We ran r2SCAN+rVV10 on monoclinic SbF5 in C2/c (temp. 300 K) and found that its frequency below which heat is carried in 100 nm grains (50%) is 70 cm-1 and its frequency below which heat is carried in 100 nm grains (90%) is 284 cm-1.
When hexagonal Sr6MnN5 in P63/mcm (temp. 300 K) is calculated with DFT-r2SCAN, the frequency below which heat is carried in 100 nm grains (50%) is 64 cm-1 and the frequency below which heat is carried in 100 nm grains (90%) is 181 cm-1.
We ran r2SCAN+U on calcite-type VBO3 (temp. 600 K) and found that its frequency below which heat is carried in 100 nm grains (50%) is 171 cm-1 and its frequency below which heat is carried in 100 nm grains (90%) is 316 cm-1.
When monoclinic CrSbS4 in C2/m (temp. 600 K) is calculated with r2SCAN+rVV10, the frequency below which heat is carried in 100 nm grains (50%) is 88 cm-1 and the frequency below which heat is carried in 100 nm grains (90%) is 163 cm-1.
When spinel ZnFe2O4 (temp. 600 K) is calculated with r2SCAN+U, the frequency below which heat is carried in 100 nm grains (50%) is 89 cm-1 and the frequency below which heat is carried in 100 nm grains (90%) is 238 cm-1.
When triclinic BaGeB2S6 in P1 (temp. 600 K) is calculated with DFT-r2SCAN, the frequency below which heat is carried in 100 nm grains (50%) is 50 cm-1 and the frequency below which heat is carried in 100 nm grains (90%) is 232 cm-1.
We ran r2SCAN+rVV10 on γ-PdCl2 (temp. 600 K) and found that its frequency below which heat is carried in 100 nm grains (50%) is 63 cm-1 and its frequency below which heat is carried in 100 nm grains (90%) is 156 cm-1.
We ran DFT-r2SCAN on orthorhombic Ca2MgP2 in Cmc21 (temp. 600 K) and found that its frequency below which heat is carried in 100 nm grains (50%) is 74 cm-1 and its frequency below which heat is carried in 100 nm grains (90%) is 215 cm-1.
When monoclinic Ba2LaPaO6 in P21/c (temp. 300 K) is calculated with DFT-r2SCAN, the frequency below which heat is carried in 100 nm grains (50%) is 46 cm-1 and the frequency below which heat is carried in 100 nm grains (90%) is 253 cm-1.
When tetragonal AmOBr in P4/nmm (temp. 600 K) is calculated with r2SCAN+rVV10, the frequency below which heat is carried in 100 nm grains (50%) is 62 cm-1 and the frequency below which heat is carried in 100 nm grains (90%) is 357 cm-1.
We ran DFT-r2SCAN on tetragonal UNCl in P4/nmm (temp. 300 K) and found that its frequency below which heat is carried in 100 nm grains (50%) is 111 cm-1 and its frequency below which heat is carried in 100 nm grains (90%) is 432 cm-1.
When orthorhombic BiFeSe in Pbca (temp. 300 K) is calculated with DFT-r2SCAN, the frequency below which heat is carried in 100 nm grains (50%) is 38 cm-1 and the frequency below which heat is carried in 100 nm grains (90%) is 66 cm-1.
We ran DFT-r2SCAN on triclinic Sr3Ge2B6O16 in P-1 (temp. 300 K) and found that its frequency below which heat is carried in 100 nm grains (50%) is 71 cm-1 and its frequency below which heat is carried in 100 nm grains (90%) is 227 cm-1.
We ran r2SCAN+U on brownmillerite-type Ca2Cr2O5 (temp. 600 K) and found that its frequency below which heat is carried in 100 nm grains (50%) is 89 cm-1 and its frequency below which heat is carried in 100 nm grains (90%) is 410 cm-1.
We ran r2SCAN+U on orthorhombic V2O3F in Amm2 (temp. 600 K) and found that its frequency below which heat is carried in 100 nm grains (50%) is 150 cm-1 and its frequency below which heat is carried in 100 nm grains (90%) is 348 cm-1.
We ran r2SCAN+U+rVV10 on CdI2-type TiCl2 in P-3m1 (at 300 K) and found that its frequency below which heat is carried in 100 nm grains (50%) is 75 cm-1 and its frequency below which heat is carried in 100 nm grains (90%) is 128 cm-1.
When rhombohedral BiScTe3 in R3m (temp. 600 K) is calculated with r2SCAN+rVV10, the frequency below which heat is carried in 100 nm grains (50%) is 36 cm-1 and the frequency below which heat is carried in 100 nm grains (90%) is 75 cm-1.
When triclinic GdRuO4 in P-1 (temp. 300 K) is calculated with DFT-r2SCAN, the frequency below which heat is carried in 100 nm grains (50%) is 70 cm-1 and the frequency below which heat is carried in 100 nm grains (90%) is 238 cm-1.
When TiAuIn in F-43m (at 300 K) is calculated with DFT-r2SCAN, the frequency below which heat is carried in 100 nm grains (50%) is 61 cm-1 and the frequency below which heat is carried in 100 nm grains (90%) is 142 cm-1.
We ran DFT-r2SCAN on SnSi2S6 in C2/c (at 300 K) and found that its frequency below which heat is carried in 100 nm grains (50%) is 46 cm-1 and its frequency below which heat is carried in 100 nm grains (90%) is 138 cm-1.
We ran DFT-r2SCAN on trigonal AgTaTeO6 in P-31c (temp. 300 K) and found that its frequency below which heat is carried in 100 nm grains (50%) is 62 cm-1 and its frequency below which heat is carried in 100 nm grains (90%) is 255 cm-1.
When tetragonal AgBiW2O8 in I-4 (temp. 300 K) is calculated with DFT-r2SCAN, the frequency below which heat is carried in 100 nm grains (50%) is 51 cm-1 and the frequency below which heat is carried in 100 nm grains (90%) is 311 cm-1.
We ran r2SCAN+U on tetragonal AlCrSbO6 in P42nm (temp. 300 K) and found that its frequency below which heat is carried in 100 nm grains (50%) is 130 cm-1 and its frequency below which heat is carried in 100 nm grains (90%) is 340 cm-1.
We ran DFT-r2SCAN on orthorhombic Li3Sr2TaN4 in Pnnm (temp. 300 K) and found that its frequency below which heat is carried in 100 nm grains (50%) is 54 cm-1 and its frequency below which heat is carried in 100 nm grains (90%) is 163 cm-1.